{"compound": "Na2MnCl4", "space_group": "Pbam, #55", "system": "(0 1 0)-oriented surface, 5.9 Å slab", "method": "BLYP", "magnetic moment per atom [μB/atom]": 0.71}
{"compound": "SrCo2As2", "space_group": "I4/mmm, #139", "system": "(1 0 1)-oriented surface, 7.5 Å slab", "method": "r2SCAN meta-GGA", "remark": "doubtful", "magnetic moment per atom [μB/atom]": 0.05}